When the (100) surface of Pt2CuZn (space group I4/mmm) (9.9 Å film) is calculated with PET-MAD-S 1.6 (machine-learned potential), the surface formation energy is 1.88 J/m^2.